BaSrScTiO6 (No. 216) by vdW-DF-cx (remark: doubtful: the cell and its end members may not have kept one structure) -> energy of mixing from Ba2ScTiO6 and Sr2ScTiO6 in the Fm-3m structure 5.736 meV/atom